[DFT (r2SCAN)] amorphous-phase InGaZnO4, O atom (bonded to 1 In, 1 Ga and 1 Zn; to 1 In, 1 Ga and 2 Zn without the defect; 2.83 Å from the defect) at an O vacancy (charge +2; the missing O was bonded to 3 In and 1 Zn; nearest metals In at 2.2 Å, In at 2.4 Å, Zn at 2.5 Å, In at 2.5 Å and Zn at 3.1 Å) (remark: such values missed their lab check; a learned potential made the glass): ¹⁷O C_Q = 4.65 MHz, η_Q = 0.27